DFT results

single Cu adatom at a B-type step on Cu(111) with 50% W in the edge row, at every other site / transition-state theory on r2SCAN+rVV10 with PBEsol's prefactor (remark: this method missed its lab check on barriers; the added element's arrangement is assumed; the prefactor is assumed, and may be tenfold off; only a scale, as the barrier is under 3 kT) / per-path rate constant for interlayer exchange down the step at 25 °C: 1.9e+12 s⁻¹ / per-path rate constant for interlayer exchange down the step at 100 °C: 1.9e+12 s⁻¹ / per-path rate constant for interlayer exchange down the step at 250 °C: 1.9e+12 s⁻¹ / per-path rate constant for interlayer exchange down the step at 400 °C: 1.9e+12 s⁻¹
a single Ni adatom at an A step (with a square microfacet) of Ru(0001) / transition-state theory on PBEsol (remark: the same calculation in r2SCAN+rVV10 missed its lab check on barriers; the prefactor is assumed, and may be tenfold off) / per-path rate constant for interlayer exchange down the step at 25 °C: 0.0051 s⁻¹ / per-path rate constant for interlayer exchange down the step at 100 °C: 4.9 s⁻¹ / per-path rate constant for interlayer exchange down the step at 250 °C: 12000 s⁻¹ / per-path rate constant for interlayer exchange down the step at 400 °C: 930000 s⁻¹